First-principles data

Crystal; Symmetry; Method; Bulk modulus [GPa]
YCu4In; F-43m; r2SCAN meta-GGA; 114
Zn3AsCl2I; Pm, monoclinic; DFT (PBEsol); 27
Ti2NbSi2; P4/mbm, tetragonal; DFT (PBEsol); 170
Ru2CuAl; Fm-3m, cubic; PET-OMat-S (machine-learned potential); 200